First-principles data

Crystal	Symmetry	Case	Functional	Remark	Result
PbBi2HfO6	R3	-	PBEsol	-	volume 15.5 Å³/atom
Al$_5$In$_2$Sb$_6$As	#160	-	PBEsol	-	volume 29.8 Å³/atom
americium tribromide	#176	-	HSE06	doubtful	calculated band gap 1.56 eV
C6H14P4O4Te2	P-1	-2.4% biaxial strain in the (001) plane	rVV10	-	hole mass (harmonic mean over directions) 1.724 m_e; energy relative to the unstrained cell 1.032 meV/atom; mean in-plane stress, positive in tension -0.472 GPa
CaSbO$_3$	#12	-	PBEsol	-	transverse speed of sound in a polycrystal 3.159 km/s; elastic Debye temperature 443.4 K
Ag5FCl4	I4/mmm	+2.4% biaxial strain in the (001) plane	r2SCAN	-	calculated band gap 0.89 eV
V$_2$LaB$_2$	#139	-	PBEsol	-	density of states within about 0.2 eV of the Fermi level 0.956 states/eV per atom
MoW$_3$O$_{12}$	#107	uniaxially strained by -1.2% along [100]	TASK	doubtful	extinction coefficient at 589 nm 0.088